When Al₂SeSBrCl in Pm (1 + 1 superlattice) is calculated with TPSS, the hole effective mass (harmonic mean over directions) is 1.134 m_0 and the 50th-percentile optical transition energy is 7.493 eV.